Simulation summary

- GeSi2N4 [Pm], +2% biaxial strain in the (001) plane, other dimensions held: DFT-PBE mean distance to the nearest neighbour 1.782 Å, shortest distance from Ge to its first shell of neighbours 1.855 Å, longest distance from Ge to its first shell of neighbours 1.890 Å
- cubic CdGa₄MgO₈ [F4̄3m], +2% uniaxial strain along [110], other dimensions held: DFT-PBEsol mean distance to the nearest neighbour 2.017 Å, shortest distance from Cd to its first shell of neighbours 2.119 Å, longest distance from Cd to its first shell of neighbours 2.121 Å